F occupying the oxygen site in amorphous 1:1:2 In-Ga-Zn oxide, O site, defect-free cell: d(O–In) = 2.04, 2.17 Å, d(O–Zn) = 2.07, 2.10 Å; DD-PBE0 (remark: a learned potential made the glass; not checked against measurements; one site in one model; one of its charges may have a lower form); transition level (+/-) below Ec: 0.07 eV